With PBEsol, we obtain for β-Si3N4 (P63/m) (+2% biaxial strain in the (0001) plane, other dimensions held) a calculated electronic band gap of 4.2 eV. In experiments on unstrained Si3N4 (amorphous), the band gap is 5.0 eV (298 K).